* Cu2Sb (P4/nmm), (100) top surface, current in that plane and perpendicular to [010], single crystal with fully diffuse surfaces: r2SCAN + a Boltzmann size-effect model (remark: not checked against measurements; its bulk resistivity comes from a calculation that missed its lab check) thin-film resistivity at 295 K and 5 nm thickness 26.8 μΩ-cm, thin-film resistivity at 295 K and 10 nm thickness 19.3 μΩ-cm, thin-film resistivity at 295 K and 20 nm thickness 15.2 μΩ-cm
* a-InGaZnO4 obtained at a quenching rate of 270 K ps⁻¹, O atom (bonded to 1 In and 2 Ga; 3.84 Å from the defect) at an O vacancy holding one H (charge +1; as H on metal; the missing O was bonded to 1 In and 3 Zn; nearest metals Zn at 1.9 Å, Zn at 1.9 Å, Zn at 2.3 Å, In at 2.4 Å and Ga at 3.6 Å): DFT (r2SCAN) (remark: not checked against measurements; a learned potential made the glass; without the cell's charged background, about 0.2 eV higher per unit of positive charge; with the core hole its sign may differ) initial-state O 1s core-level shift (CLS) from the mean O binding energy in the defect-free film 0.24 eV, defect-induced initial-state shift in the O 1s binding energy of the same atom 0.09 eV
* the reaction MoH2(EtCp)2* + O* → MoH2(EtCp)* + cyclo[C(CH2CH3)(O)CHCHCHCH]* on Mo(110): optB88-vdW//rev-vdW-DF2 (remark: this method puts whole depositions too far uphill) ΔE_rxn (species adsorbed separately) 1.10 eV
* isolated selenium adatom on an unsupported 2H-WSe2 monolayer: hybrid DFT (HSE06) (remark: not checked against measurements) E_form of the neutral state, Se-rich limit (μ_Se = bulk Se) 1.43 eV, E_form of the neutral defect, W-rich 2.40 eV, E_form of the neutral defect, Se-rich 1.43 eV
* pristine TiN (100) facet, surface Ti atom (bonded to 5 N, and to O of the adsorbate; 0.1 Å below the adsorbate-free surface's top heavy atom; one of 3 alike) beside intact adsorbed tricarbonyl(2,3-dimethylbutadiene)ruthenium, coverage = 0.86/nm2: r2SCAN ΔSCF on r2SCAN+rVV10 geometries (remark: its lab check passed, but had no case like this) ΔBE(Ti 2p3/2) vs. the substrate peak 0.21 eV, initial-state contribution to the substrate-referenced titanium 2p3/2 binding-energy shift 0.32 eV, final-state contribution to the Ti 2p3/2 core-level shift relative to the substrate peak -0.11 eV
* nickel silicide (NiSi) (Pnma, orthorhombic), rhodium-on-nickel substitution: DFT (r2SCAN) Ω_rel (supercell size: 192 sites) 4.6 Å3, distance from the point-defect atom to the closest silicon atom 2.32 Å, Bader charge on the Rh point-defect atom -1.19 e
* O vacancy at the 180° domain wall on (010) in polar orthorhombic (Pca2₁) HfO2, 0 charge state, 3-coordinated O site, defect position (0.25, 0.75, 0.25) in the nonpolar parent cell, 1 defect/106 Å² of wall, tetragonal mode changing sign across the wall with polar layers in register, local Pbca structure: HSE06 on r2SCAN+rVV10 geometries (remark: not checked against measurements) trapping energy of the defect at the domain wall, positive if attractive 0.009 eV, absolute energy difference between the two domains 0.003 eV
* diamond cubic Si (Fd-3m), Rh on Si's site, net spin 1 μB at charge 0 and 0 μB at charge -1: DFT (r2SCAN) (remark: such barriers missed their lab check, and real ones can be far lower) classical thermal barrier for electron capture from the 1D configuration-coordinate model, starting charge state 0 0.02 eV, activation barrier for capture of an electron at charge 0, Marcus model 0.02 eV, hole capture barrier from Marcus theory (initial charge state -1) 0.55 eV